First-principles data

## N(Si)2 dangling-bond defect near the Si(001)/Si3N4 interface, 3.0 Å into the amorphous Si3N4 from interface 1, total charge 0, reaction: N-H + H′2 → N-H′ + HH′
DFT-r2SCAN results
remark: one path at one site in one model; not checked against measurements
E(initial) w.r.t. isolated passivated site (q = 0) + gas-phase H2: 0.32 eV
TS energy vs. isolated neutral passivated site + H2(g): 2.33 eV

## a Ge dangling bond (backed by two Ge and one O) near the interface of HfO2 on Ge(001), 0.4 Å into the Ge from interface 2, the lower (001) face of Ge against HfO2, total charge 0, reaction: Ge-H + H′2 → Ge-H′ + HH′
r2SCAN+rVV10 results
remark: one path at one site in one model; an end point may not be fully relaxed; the path dips below its start; not checked against measurements
E(initial) w.r.t. isolated passivated site (q = 0) + gas-phase H2: 0.44 eV

## Si dangling bond back-bonded to three C atoms near the Al2O3/4H-SiC(0001) interface, 0.9 Å into the 4H-SiC from interface 1, the Si face, (0001), of 4H-SiC against Al2O3, total charge 0, reaction: Si-H + H′2 → Si-H′ + HH′
r2SCAN+rVV10 results
remark: one path at one site in one model; the same calculation in HSE06 missed its lab check
E(initial) w.r.t. isolated passivated site (q = 0) + gas-phase H2: 1.07 eV
TS energy vs. isolated neutral passivated site + H2(g): 2.89 eV
final-state energy minus the summed energies of the separate neutral passivated site and gas-phase H2 molecule: 1.08 eV